DFT results

1. Ga₃AsSe₂ in P3m1: DD-RSH-CAM with spin-orbit coupling calculated lowest direct band-to-band transition energy minus band gap in DD-RSH-CAM 0.00 eV